Calculated properties

(11-20) rhombohedral Al2As5GaIn2 surface in R3m, No. 160, film thickness 6.2 Å by PBE+D3(BJ) → calculated direct band gap 0.559 eV
(001) orthorhombic Cs3F2H surface in Immm, No. 71, film thickness 19.2 Å by SCAN → calculated direct band gap 3.337 eV